Computed values

When In<sub>3</sub>Ga<sub>5</sub>P<sub>7</sub>As (Pmm2) is calculated with HSE06, the calculated maximum gap around the Fermi energy is 1.706 eV and the calculated HOMO-LUMO gap is 1.706 eV.
When SrVO3 (P21/m) is calculated with r²SCAN, the calculated maximum gap around the Fermi energy is 2.155 eV and the calculated HOMO-LUMO gap is 0.641 eV.
We ran HSE06 on chromium substituting for molybdenum (Cr<sub>Mo</sub>) in Na<sub>3</sub>MoCl<sub>6</sub> (P-31c) (1 in 4) and found that its calculated maximum gap around the Fermi energy is 2.766 eV, its calculated HOMO-LUMO gap is 2.766 eV, its net spin magnetization integrated over the cell is 12 μ_B and its maximum local spin moment is 2.892 μ_B.
When sulfur substituting for oxygen (S<sub>O</sub>) in BaB<sub>2</sub>PbO<sub>6</sub> (R-3) (1 in 24) is calculated with HISS, the calculated maximum gap around the Fermi energy is 3.754 eV and the calculated HOMO-LUMO gap is 3.754 eV.